Task: estimate the HSE06+SOC result for holes in Y2MgF8 (C2/m) (remark: The holes are so heavy that they may hop rather than move in bands, which the calculation assumes).
Answer: thermopower S with 1e+18 carriers/cm³ at 600 K 844 μV K⁻¹, thermopower S with 1e+19 carriers/cm³ at 600 K 646 μV K⁻¹, thermopower S with 1e+20 carriers/cm³ at 600 K 447 μV K⁻¹ and thermopower S with 1e+21 carriers/cm³ at 600 K 247 μV K⁻¹